{"compound": "a single Mn adatom on Ir(110)", "method": "r2SCAN+rVV10", "remark": "this method missed its lab check on barriers; the slab's magnetism may be an artefact", "activation energy for surface diffusion by hopping, second-lowest-barrier direction [eV]": 1.247, "exchange diffusion barrier with a surface atom [eV]": 1.106}
{"compound": "single Ti adatom on bare C54-TiSi2(001)", "method": "r2SCAN+rVV10", "remark": "this method missed its lab check on barriers; the adatom is metastable, as it's lower once it enters or rearranges the surface; it may sink or react before it hops; a lower route may have been missed; the thin slab distorts; the surface is metastable, as it has a lower form", "activation energy for surface diffusion by hopping, second-lowest-barrier direction [eV]": 0.801}